DFT results

Task: estimate the r2SCAN result for Ca2ScIrO6 (calcium scandium iridium oxide) (C2/m).
Answer: Ir magnetic moment 0.84 Bohr magnetons

Task: estimate the r2SCAN+U result for Tl2Co3AcF12 (thallium cobalt actinium fluoride) (R-3).
Answer: Co magnetic moment 2.82 Bohr magnetons

Q: What does r2SCAN give for Ag2EuBaTe2F2 (P4mm)?
A: The Eu magnetic moment is 6.79 Bohr magnetons.

Q: What does r2SCAN give for Hf4PdZn3 (P4/mmm)?
A: The Pd magnetic moment is 0.09 Bohr magnetons.

Task: estimate the r2SCAN result for FeNi2 intermetallic (Cmcm).
Answer: Fe magnetic moment 3.08 Bohr magnetons

Task: estimate the r2SCAN+U result for CeBrCl2 (P21/m).
Answer: Ce magnetic moment 0.99 Bohr magnetons

Q: What does r2SCAN give for LiTlUS3 (lithium thallium uranium sulfide) (Cmcm)?
A: The U magnetic moment is 1.92 Bohr magnetons.

Task: estimate the r2SCAN+U result for CsGdCoO3 (cesium gadolinium cobalt oxide) (Cmcm).
Answer: Gd magnetic moment 6.85 Bohr magnetons and Co magnetic moment -2.40 Bohr magnetons

Q: What does r2SCAN+U give for RbVBP2O9H (P21/c)?
A: The V magnetic moment is 1.54 Bohr magnetons.

Task: estimate the r2SCAN result for Ca3Ni7Pd2 intermetallic (R-3m).
Answer: Pd magnetic moment 0.10 Bohr magnetons

Task: estimate the r2SCAN result for Am2SnS5 (Pbam).
Answer: Am magnetic moment 5.99 Bohr magnetons

Q: What does r2SCAN+U+rVV10 give for Rb3MnCr2Cl9 (P-3m1)?
A: The Mn magnetic moment is 4.46 Bohr magnetons and the Cr magnetic moment is 3.57 Bohr magnetons.